[hybrid DFT (HSE06)] MoBr3 (C2/m): calculated direct band gap = 2.90 eV
[hybrid DFT (HSE06)] ScOBr (Pmmn): calculated direct band gap = 4.89 eV
[hybrid DFT (HSE06)] ZnWO4 (P3121): calculated direct band gap = 6.48 eV
[DFT (PBE)] P2O5 (I213): calculated direct band gap = 5.48 eV
[hybrid DFT (HSE06)] NbSe2Cl2 (P-1): calculated direct band gap = 1.92 eV
[DFT (r2SCAN)] VCr2S4 (Cm): calculated direct band gap = 0.29 eV
[DFT (r2SCAN)] Ni2CuF6 (P42/mnm): calculated direct band gap = 0.88 eV
[hybrid DFT (HSE06)] Bi2Sr4O (I4/mmm): calculated direct band gap = 1.62 eV, theoretical density = 5.90 g cm⁻³, energy relative to competing phases = -76 meV per atom
[r2SCAN+rVV10] FeO3H3 (P63): calculated direct band gap = 1.83 eV
[hybrid DFT (HSE06)] TcCsBr3 (Pm-3m): calculated direct band gap = 2.80 eV
[hybrid DFT (HSE06)] Pd3As5Br21 (P-1): calculated direct band gap = 2.37 eV
[r2SCAN+U] V3K2Cs2F10 (C2/m): calculated direct band gap = 2.74 eV
[hybrid DFT (HSE06)] AgTlS (Pnma): calculated direct band gap = 1.08 eV
[hybrid DFT (HSE06)] SrF2 (Pnma): calculated direct band gap = 9.54 eV
[hybrid DFT (HSE06)] CO2 (Cmce): calculated direct band gap = 9.05 eV
[r2SCAN+rVV10] CaAs (P-62m): calculated direct band gap = 1.23 eV